Computed values

With r2SCAN+rVV10, we obtain for Na2Si7As6 (space group C2/m) a volume of 23 Å³/atom.
With r2SCAN+U, we obtain for TiWO4 (space group Cmmm) a net magnetic moment of 0.0 μB/atom.
With DFT-r2SCAN, we obtain for La2Pd3Ge5 (space group Ibam) a density of 8.15 g/cm³, an energy above competing phases of -24 meV/atom, a cohesive energy of 4.78 eV/atom and a states at Fermi level of 0.36 per eV per atom.
With r2SCAN+rVV10, we obtain for AgVP2S6 (space group P2/c) a formation energy of -0.5 eV/atom.
Calculations on Ti9In4C6(0001) surface (space group R-3m) with DFT-r2SCAN yield a work function of 4.2 eV.
With band alignment in G0W0 (on r2SCAN's bands), we obtain for the (010) surface of SrTeO4 (space group Pbcn) (remark: about 1.4 eV more on a face of like energy) an ionisation energy by G0W0 at the most stable face of 7.53 eV and an electron affinity by G0W0 at the most stable face of 2.09 eV.
With DFT-r2SCAN, we obtain for Ca5MgWO6F6(011) surface (space group P1) a surface energy of 0.8 J/m2.
Calculations on the (0001) surface of RbAc6P5Te2 (space group P63/mmc) with DFT-r2SCAN yield an ionization energy of 1.9 eV.